Computed values

Task: estimate the rMS-RPBEl result for Sc4Zr2Bi2ON (space group I4/mmm).
Answer: density of states within about 0.2 eV of the Fermi level 0.788 states/eV per atom